Simulation summary

compound; case; theory; calculated band gap [eV]; experimental value
ZnTe; uniaxial strain ε = +0.8% along [111]; DD-r2SCANH; 2.45; unstrained ZnTe (F-43m): band gap 2.26 eV (bulk)